Calculated properties

Calculations on the reaction Ru(hfac)2(CO)2* → Ru(CF3C(O)CC(CF3)O)(hfac)(CO)2* + H* on Ru(0001) precovered with 15.7 Zn per nm² (1.59 nm² cell, hfac: hexafluoroacetylacetonate) with optB88-vdW//rev-vdW-DF2 (remark: the same calculation in rev-vdW-DF2 missed its lab check on clean surfaces' barriers; the barrier may be too high, as the path starts above the reactants' lowest state; the clean surface was searched harder than the layer; it binds differently on the clean surface) yield a transition-state energy relative to that on the clean surface, both referenced to the gas phase of 3.96 eV.
With harmonic transition-state theory on rev-vdW-DF2, we obtain for CH$_{2}$C(ads) → CH$_{2}$(ads) + C(ads) on Rh(100) (remark: this method missed its lab check on barriers; further bonds break past the saddle) a base-10 logarithm of the forward reaction rate constant in s⁻¹ at 200 °C of 2.1, a base-10 logarithm of the forward reaction rate constant in s⁻¹ at 300 °C of 4.0, a base-10 logarithm of the forward reaction rate constant in s⁻¹ at 400 °C of 5.4 and a log10 of the reverse rate constant in s⁻¹ at 300 °C, per site at unit coverages of 0.9.
Calculations on the etch step (*Si)3Si(OH) + HCl(g) → (*Si)2SiCl(OH) + *SiH (HCl breaking the Si-Si back bond) on OH-passivated Si(111) with one OH per outermost Si atom (1.15 nm² cell) with transition-state theory on HSE06-D3(BJ)//r2SCAN+rVV10 with a CCSD(T) cluster correction (remark: r2SCAN+rVV10 missed its lab check on barriers; a higher saddle may lie on the way; a lower path may exist; the saddle covers only a later part of the step) yield a log10 of the elementary-step rate per free surface site in s⁻¹ from the gas at p = 1 Torr and T = 25 °C of -19.6, a log10 of the elementary-step rate per free surface site in s⁻¹ from the gas at p = 1 Torr and T = 250 °C of -10.2, a log10 of the elementary-step rate per free surface site in s⁻¹ from the gas at p = 1 Torr and T = 600 °C of -5.0, a log10 of the rate constant in s⁻¹ for reaction from the adsorbed state at 25 °C of -14.2, a log10 of the rate constant in s⁻¹ for reaction from the adsorbed state at 250 °C of -2.4 and a log10 of the rate constant in s⁻¹ for reaction from the adsorbed state at 600 °C of 3.9.
Calculations on the dissociation of adsorbed Al(CH$_{3}$)$_{2}$Cl into adsorbed Al(CH$_{3}$)$_{2}$ and Cl on Al/Rh-terminated RhAl(110) with 15.8 preadsorbed Al atoms per nm² (1.01 nm² cell) with rev-vdW-DF2 (remark: the surface itself rearranges) yield a breaking Al-Cl bond distance at the TS of 3.19 Å, a magnitude of the TS imaginary frequency with the slab atoms held fixed of 54 cm-1, a net Bader charge on the adsorbate in the activated complex of -0.59 e and a ZPE difference between transition state and initial state of -0.02 eV.
With ωB97X-D3(BJ), we obtain for the transition state of the gas-phase abstraction Cu(iPr-amd) + O → Cu(CH3CH(CH3)NC(CH3)NC(CH3)CH3) + OH (triplet path; iPr-amd: N,N'-diisopropylacetamidinate) a d(C–H) of the breaking bond of 1.27 Å, a Mayer bond index of the breaking C···H bond of 0.59, an incipient O–H bond distance of 1.32 Å and an O–H Mayer bond order (forming bond) of 0.38.
Calculations on the 180° DW on (010) in o-Hf$_{0.625}$Zr$_{0.375}$O$_{2}$ (Pca21) (with the tetragonal pattern reversed and the polar layers in register, which is locally Pbca, one random arrangement of 168 sites) with HSE06 on r2SCAN+rVV10 geometries (remark: not checked against measurements) yield a domain wall energy of -14 mJ/m².
Calculations on the etch step HF(g) → F (on 1 Ga) + H (on 1 Sb) (HF splitting its H-F bond, starting over Ga and Sb) on unpassivated GaSb(110) surface (1.58 nm² cell) with r2SCAN+rVV10 yield a ΔE$_{ZPE}$, adsorbed reactant to TS of -0.14 eV, a ZPE(TS) − ZPE(separated reactants) of -0.10 eV, a zero-point vibrational energy (ZPVE) correction to the pre-reaction adsorption energy of 0.04 eV and a ZPE correction to ΔE$_{rxn}$ (product relative to separated reactants) of -0.03 eV.
With LAK with a full core hole on r2SCAN geometries, we obtain for an O atom (neighbours Zn at 1.96 Å (which has 5 O), Zn at 2.06 Å (4 O), In at 2.17 Å (5 O), In at 2.31 Å (5 O)) in amorphous In-Ga-Zn-O (In:Ga:Zn = 2:1:3) (defect-free, quenched sample 7, 1 eV broadening, energy scale calibrated to ZnO's measured peak) (remark: such values missed their lab check; a learned potential made the glass) an oxygen K-edge XAS onset (0.25 Mb cross-section threshold) of 531.70 eV, a center of gravity of the O K-edge absorption from 528 to 548 eV of 538.11 eV, an E$_{peak}$ (O K-edge XAS, peak 1 of 3) of 533.1 eV, an energy position of oxygen K-edge XANES peak 2 of 3 of 535.1 eV and an O K-edge XAS peak energy E$_{peak}$ (3rd of 3) of 541.4 eV.
Calculations on silicon-site phosphorus next to oxygen-site fluorine (PSi–FO) in zircon-type ZrSiO$_{4}$ (charge 0, Cs symmetry, atom: the defect's P, with 3 O and 1 Si as neighbours) with r2SCAN meta-GGA yield a largest wavenumber from the one-atom partial Hessian (rest of the lattice frozen) of 716 cm-1, a second-highest vibrational wavenumber from the single-atom partial Hessian (all other atoms frozen) of 578 cm-1 and a single-atom vibrational frequency in the softest direction with all other atoms frozen of 573 cm-1.
Calculations on the splitting of surface-bound SiBrCl$_{2}$ into surface-bound SiCl$_{2}$ and one bromine adatom on the molybdenum/silicon-terminated (110) face of tetragonal MoSi$_{2}$ with optB88-vdW//rev-vdW-DF2 (remark: not checked against measurements) yield an energy change of the surface reaction, each species adsorbed on its own of -0.13 eV.
With HISS, we obtain for a Ge dangling bond backed by two Si and one Ge near the interface of SiO$_{2}$ on relaxed Si$_{0.5}$Ge$_{0.5}$(001) (0.5 Å into the Si0.5Ge0.5 from interface 2, total charge 0, reaction: Ge-H + H2O → Ge-OH + H2) (remark: one path at one site in one model; not checked against measurements) an IS energy vs. isolated neutral passivated site + H$_{2}$O(g) of -0.10 eV and a transition-state energy E$_{TS}$ referenced to the isolated neutral passivated dangling bond and H$_{2}$O(g) of 2.34 eV.
Calculations on silicon-site phosphorus next to nitrogen-site carbon (PSi–CN) in sinoite (disilicon dinitride oxide) (in its lowest form at each charge) with r2SCAN meta-GGA (remark: the pair may not be bound; not checked against measurements) yield an E(0/2-) - E$_{VBM}$ of 4.93 eV, a linear pressure coefficient of ε(0/-2) − E$_{VBM}$ of 54 meV/GPa and a d(E$_{C}$ − E$_{T}$)/dp, 0/-2 level of 13 meV/GPa.
Calculations on Ti–O bond cleavage by HCl in the titanium silicate cluster model Ti(OSiH$_{3}$)$_{2}$(OH)-OSiH$_{3}$ in aqueous solution (3 further explicit waters, etchant at 1 mol/L, its parts already together, a path on which the metal first binds the new group) with LC-ωPBE-D3(BJ)/SMD//B3LYP-D4 (remark: this method missed its lab check; the change with temperature is unreliable; the metal has fewer neighbors than in many solids, so may react far more easily than its film; the metal may hold too few waters; ωB97M-V's barriers on metals are below measured ones; forms with a further bridge, which can be much lower, were left out) yield a log10 of the per-bond transition state theory rate in s⁻¹ at 80 °C with 1 M preformed etchant complex of 5.2.
With LAK on r2SCAN geometries, we obtain for an In atom (bonded to 6 O; 3.95 Å from the defect) at interstitial H (charge +1; as a hydroxyl; nearest metals Zn at 2.4 Å, In at 2.5 Å, Zn at 2.7 Å, In at 2.8 Å and Ga at 2.8 Å) in amorphous In-Ga-Zn-O (In:Ga:Zn = 3:1:2) (remark: such values missed their lab check, which had only other elements; a learned potential made the glass) a ¹¹⁵In quadrupolar coupling constant C_Q of -284 MHz.
Calculations on the nearest metal to an H on metal at an O vacancy holding two H (charge 0) in amorphous In-Ga-Zn oxide (In:Ga:Zn = 2:1:1) with HSE06 on r2SCAN geometries (remark: such values missed their lab check; a learned potential made the glass) yield a mean absolute ⁶⁷Zn quadrupolar coupling constant C_Q over 4 sites where that atom is Zn of 23.2 MHz, a smallest absolute ⁶⁷Zn quadrupole coupling constant C_Q among 4 sites occupied by Zn of 18.6 MHz, a ⁶⁷Zn C_Q magnitude (max of 4 Zn sites) of 32.8 MHz and a variability (1 SD) in the magnitude of the ⁶⁷Zn QCC (C_Q) across 4 Zn-occupied sites of 6.5 MHz.
With r2SCAN+rVV10, we obtain for an orthorhombic (Pca2_1) ZrO$_{2}$(001) ferroelectric capacitor with Al(110) electrodes at zero bias (8 cation planes thick, fcc Al strained to fit the film, abrupt single-domain model, polarization counted from cubic fluorite, polarized from bottom to top, with one O moved from the film's outermost layer into the electrode at the bottom interface, one per 80 Å², neutral cell, planes counted from the interface that the polarization points away from) (remark: not checked against measurements; the electrode is strained by up to 6.5%; an electrode reconstructed) a LDOS at E$_{F}$ (cation plane 1) of 0.12 per eV per cation, a LDOS at E$_{F}$ (cation plane 2) of 0.0069 per eV per cation, a LDOS at E$_{F}$ (cation plane 3) of 0.00086 per eV per cation, a LDOS at E$_{F}$ (cation plane 4) of 0.00013 per eV per cation, a LDOS at E$_{F}$ (cation plane 5) of 0.00017 per eV per cation and a LDOS at E$_{F}$ (cation plane 6) of 0.0024 per eV per cation.
Calculations on the band of the bend of NH bonded to two Si (the higher in wavenumber of 2 such; 3 modes per cell) at the reacting site before the step N-H* + HfBr4 → N-HfBr3* + HBr on β-Si$_{3}$N$_{4}$(0001) surface terminated with 6.0 NH$_{2}$ and 6.0 NH per nm² (1.5 nm² cell) with rev-vdW-DF2 (remark: not checked against measurements) yield a surface-normal component of the infrared intensity per cell of 34 km/mol.
Calculations on the gas-phase silylation Hf(N(CH3)2)3Cp + SiH4 → Hf(N(CH3)2)3(SiH3) + CpH with transition-state theory with Eckart tunneling on r2SCAN-D4//ωB97X-D3(BJ) (remark: not checked against measurements) yield a log10 of the bimolecular rate constant in cm³/(molecule·s) at 100 °C (high-pressure limit) of -43.8, a log10 of the bimolecular rate constant in cm³/(molecule·s) at 200 °C (high-pressure limit) of -37.4, a log10 of the bimolecular rate constant in cm³/(molecule·s) at 300 °C (high-pressure limit) of -33.1 and a log10 of the bimolecular rate constant in cm³/(molecule·s) at 400 °C (high-pressure limit) of -30.1.
Calculations on CH$_{3}$NC(CH$_{3}$)NCH* dissociation into CH$_{3}$CNCH* and CH$_{3}$N* on the Co/Si-terminated CoSi$_{2}$(110) surface with rev-vdW-DF2 yield a breaking C-N bond distance at the TS of 2.01 Å, a magnitude of the TS imaginary frequency with the slab atoms held fixed of 348 cm-1, a net Bader charge on the adsorbate in the activated complex of -2.69 e and a ZPE difference between transition state and initial state of -0.10 eV.
Calculations on In(OH)$_{2}$(H$_{2}$O)–AsH$_{2}$ + H$_{3}$O⁺(aq) (In–As acid hydrolysis, InAs cluster model) (4 further explicit waters, etchant at 1 mol/L, hydrolysis) with ωB97M-V/C-PCM//B3LYP-D4 (remark: this method missed its lab check; the change with temperature is unreliable; the metal has fewer neighbors than in many solids, so may react far more easily than its film; the metal may hold too few waters; ωB97M-V's barriers on metals are below measured ones) yield a per-bond log10 TST rate (rate in s⁻¹) for 1 M etchant at T = 80 °C of -3.9 and a per-bond log10 TST rate (rate in s⁻¹) for 1 M etchant at T = 160 °C of -0.7.
With PBEsol on r2SCAN geometries, we obtain for interstitial chromium (Cr$_\text{i}$) diffusion in hexagonal tantalum disilicide (TaSi$_{2}$) (#180) (remark: not checked against measurements; a lower path may be missing) a migration energy along [001] of 1.85 eV, an activation energy for migration in three dimensions of 2.18 eV and a solution energy at the highest saddle point, relative to bulk Cr of 4.83 eV.
Calculations on Sb2Te3 (R-3m) (tetradymite structure, in shear on (0001) along [2-1-10], other stresses relaxed) with r2SCAN+rVV10 yield a small-strain shear modulus of 16.3 GPa.
With PBEsol on HSE06 geometries, we obtain for an O vacancy with added H (charge -1; 1.4 Å into the amorphous Al2O3 from the interface; nearest its centre are H at 0.0 Å, Al at 1.7 Å and Al at 1.7 Å) in a stack of amorphous SiO$_{2}$ capped with amorphous Al$_{2}$O$_{3}$ (remark: atoms' shifts narrowly missed their lab check; one small model of the interface; includes a wider rearrangement of the stack) a defect-induced Al 2p BE shift in the initial-state approximation (one atom, 2.6 Å from the defect center) of -0.70 eV, a defect-induced O 1s BE shift in the initial-state approximation (one atom, 2.6 Å from the defect center) of -0.07 eV, a defect-induced Al 2p BE shift in the initial-state approximation (one atom, 2.7 Å from the defect center) of -0.67 eV, a defect-induced O 1s BE shift in the initial-state approximation (one atom, 2.7 Å from the defect center) of -0.13 eV, a defect-induced O 1s BE shift in the initial-state approximation (one atom, 2.9 Å from the defect center) of -0.54 eV and a defect-induced Al 2p BE shift in the initial-state approximation (one atom, 2.9 Å from the defect center) of -0.09 eV.
Calculations on an O atom (bonded to 3 Ga; 2.56 Å from the defect) at an O vacancy (charge +2; the missing O was bonded to 2 In and 1 Ga; nearest metals Ga at 2.0 Å, In at 2.1 Å, In at 2.5 Å, In at 3.0 Å and In at 3.2 Å) in amorphous oxide of In and Ga in the atomic ratio 1:2 with r2SCAN meta-GGA (remark: not checked against measurements; a learned potential made the glass; without the cell's charged background, about 0.2 eV higher per unit of positive charge; with the core hole its sign may differ) yield an initial-state O 1s core-level binding energy shift relative to the O average in the defect-free film of 0.46 eV and an initial-state O 1s core-level binding energy shift relative to the same atom in the defect-free structure of 0.26 eV.
Calculations on an H atom (neighbours In at 1.86 Å (which has 5 O), In at 1.89 Å (5 O); nearest O at 2.33 and 2.45 Å) at an O vacancy with one H 4.1 Å away (charge -1; as H on metal; the missing O was bonded to 3 In and 1 Ga; the metals nearest to the vacant site are In at 1.6 Å, In at 1.7 Å, In at 2.5 Å, In at 3.3 Å and In at 3.4 Å) in amorphous In-Ga-Zn-O (In:Ga:Zn = 4:1:1) with HSE06 on r2SCAN geometries (remark: such values missed their lab check, which had only other elements; a learned potential made the glass; it may ionize in a larger cell; metals trap two of the electrons, and in HSE06 such forms are almost never as stable as charge +1) yield a ²H quadrupole coupling constant C_Q of 0.053 MHz and an asymmetry parameter η of the electric field gradient tensor of 0.55.
Calculations on an O atom (bonded to 2 In and 2 Zn; 3.54 Å from the defect) at an O vacancy with one H 2.5 Å away (charge -1; as H on metal; the missing O was bonded to 2 In, 1 Ga and 1 Zn; the metals nearest to the vacant site are In at 1.8 Å, In at 1.9 Å, In at 2.7 Å, In at 3.3 Å and Ga at 3.6 Å) in amorphous In-Ga-Zn-O (In:Ga:Zn = 5:1:3) with r2SCAN meta-GGA (remark: not checked against measurements; a learned potential made the glass; it may ionize in a larger cell; metals trap two of the electrons, and in HSE06 such forms are almost never as stable as charge +1; without the cell's charged background, about 0.2 eV higher per unit of positive charge; with the core hole its sign may differ) yield an initial-state O 1s core-level binding energy shift relative to the O average in the defect-free film of 0.39 eV and an initial-state O 1s core-level binding energy shift relative to the same atom in the defect-free structure of 0.06 eV.
Calculations on N/Ge(100), coverage 6.3 N nm⁻², adsorbed on the clean p(2×2) buckled-dimer reconstruction (1.28 nm² cell) with r2SCAN+rVV10 (remark: a rebuilt layer, which a real surface needn't reach; from a provisional projection) yield an ICOHP_avg,before of retained Ge–Ge back bonds for surface Ge that ends up bonded to 1 added N of -4.97 eV and an ICOHP_avg,after of retained Ge–Ge back bonds for surface Ge coordinated by 1 added N of -4.99 eV.
With HSE06-D3(BJ) on r2SCAN+rVV10 geometries, we obtain for one HF molecule on free-standing pristine monolayer InSe (at the transition state for passing through) (remark: bonds of the sheet break open; the molecule splits and forms again on the way) a calculated occupied–unoccupied gap at the Brillouin-zone centre (64-atom periodic sheet) of 2.47 eV.
With rev-vdW-DF2 on r2SCAN+rVV10 geometries, we obtain for one Xe atom in SiO$_{2}$ (amorphous, ordinary density, from bond switching) (at one cell's lowest site, centred 3.22 Å from the nearest atom of the undisturbed glass, closest contact Xe to O 3.30 Å) (remark: not checked against measurements; the glass is a bond-switching model) a binding energy of the dissolved species in the host (free gas as zero, negative if bound) of -0.16 eV.
With HSE06 on r2SCAN+rVV10 geometries, we obtain for polar orthorhombic (Pca21) ZrO$_{2}$ ((011) film at +2% biaxial strain, uniform polarization reversal through the tetragonal structure) (remark: not checked against measurements) a ΔE$_{sw}$ (switching barrier) of 41.9 meV per formula unit.
Calculations on indium substituting for hafnium near the interface of amorphous HfO$_{2}$ on amorphous InGaZn$_{4}$O$_{7}$ (0.6 Å into the amorphous HfO2 from interface 2, at a site bonded to 7 O) with HSE06 hybrid DFT (remark: one site in one model; involves a charge at which the stack's own anions bond to each other; not converged with the cell's size; this method missed its lab check) yield a (+1/-1) charge transition level above the a-InGaZn$_{4}$O$_{7}$ VBM of 1.50 eV, a CTL (+1/-1) depth below the a-InGaZn$_{4}$O$_{7}$ CBM of 0.98 eV, a (+1/-1) charge transition level above the a-HfO$_{2}$ VBM of 1.50 eV and a CTL (+1/-1) depth below the a-HfO$_{2}$ CBM of 4.06 eV.
Calculations on a layer of atomic F on the Si-terminated PtSi(011) surface (axes b < a < c, 5.1 F atoms/nm²) with rev-vdW-DF2 (remark: this method missed its lab check on pure metals) yield an average adsorption energy per F atom relative to HF(g) − ½ H$_{2}$(g), negative if exothermic of -1.81 eV.